Formula  System  Theory  Copper Bader net charge at a total defect charge of +3 [e]  Copper Bader net charge at a total defect charge of 0 [e]  Copper Bader net charge at a total defect charge of -1 [e]  Copper Bader net charge at a total defect charge of -2 [e]
ferroelectric Bi2O9SrTa2  Cu_Bi  r2SCAN  1.30  1.32  1.19  0.78